the sublimation of Pt2(CO)2Cl4 (P42/m molecular crystal with 2 formula units in the primitive unit cell) was studied in rev-vdW-DF2 (remark: this method missed its lab check on differences between like compounds; probably too high, as the crystal has no thermal expansion or disorder), where its molar sublimation entropy Δ_subS_m(298 K, 1 bar) equals 216 J/(mol K).